DFT (LDA) run on Pt4BiSb3Se4 in Cm (remark: doubtful: it includes the strain energy of another functional's geometry) finished: mixing energy relative to PtSbSe and PtBiSe in the Pmn21 structure = -1.954 meV atom⁻¹